First-principles data

GaAl2N3 (Cmc21), (100) surface, 14.1 Å film | PBEsol | surface energy: 2.43 J/m²
RuFe2Ni (110) surface (P4/mmm, #123), d_slab = 6.3 Å | PBE | surface energy: 2.10 J/m²
PdNiSi2 (010) surface (P2_1/m, #11), d_slab = 10.2 Å | LDA (remark: doubtful: it includes the strain energy of another functional's geometry) | surface energy: 1.90 J/m²
ordered Ge0.5Si0.5O2 (001) surface (P2_1/c, #14), d_slab = 4.7 Å | PBEsol+D3 (remark: doubtful: it includes the strain energy of another functional's geometry) | surface energy: 1.50 J/m²
HfNb2VC4 (11-20) surface (R3m, #160), d_slab = 6.3 Å | PET-MAD-S 1.6 (machine-learned potential) | surface energy: 3.38 J/m²
AgGaAsBr (Cc), (010) surface, 4.2 Å film | PBEsol | surface energy: 0.19 J/m²
orthorhombic PtSi (100) surface (Pnma, #62), d_slab = 8.4 Å | LDA (remark: doubtful: it includes the strain energy of another functional's geometry) | surface energy: 1.88 J/m²
chalcopyrite CuGaSe2 (110) surface, d_slab = 7.9 Å | PET-OMAD-S+D3(BJ) (machine-learned potential) | surface energy: 0.68 J/m²
PaSO (F-43m), (110) surface, 10.5 Å film | optB86b-vdW (remark: doubtful: it includes the strain energy of another functional's geometry) | surface energy: -0.52 J/m²
Ni2In3 (0001) surface (P-3m1, #164), d_slab = 16.1 Å | PBE | surface energy: 1.01 J/m²
Ga2InAsSb2 (P3m1), (11-20) surface, 6.5 Å film | revPBE+D3 (remark: doubtful: it includes the strain energy of another functional's geometry) | surface energy: 0.62 J/m²
ordered CoSi0.25Ge0.75 (010) surface (Cm, #8), d_slab = 3.6 Å | SevenNet-l3i5 (machine-learned potential) | surface energy: 1.38 J/m²
Ti3Se4 (0001) surface (P6_3/m, #176), d_slab = 8.9 Å | LDA (remark: doubtful: it includes the strain energy of another functional's geometry) | surface energy: 1.07 J/m²
wurtzite CdS (P63mc), (10-10) surface, 10.9 Å film | PET-OMat-S (machine-learned potential) | surface energy: 0.32 J/m²
InAlN2 (Pmc21), (010) surface, 17.4 Å film | CHGNet 0.3.0 (machine-learned potential) | surface energy: 0.82 J/m²
Ta (Im-3m), (110) surface, 11.6 Å film | EAM (force field) | surface energy: 1.76 J/m² [measured: Ta (bcc, Im-3m): mean surface energy 2.9 J/m² (best value, extrapolated to 0 K)]